tetragonal Ni2O5P (space group I4_1/amd, no. 141) / r²SCAN+U / density: 4.54 g/cm³
tetragonal Pd9Si2Sb (space group P4/mmm, no. 123) / r²SCAN / electrons per atom (filled shells, Pd 4d): 9.3 / band centre from the Fermi level (filled shells, Pd 4d): -3.33 eV / electrons per atom (filled shells, Si 3p): 2.5 / band centre from the Fermi level (filled shells, Si 3p): -4.89 eV / electrons per atom (filled shells, Sb 5s): 1.6 / band centre from the Fermi level (filled shells, Sb 5s): -10.18 eV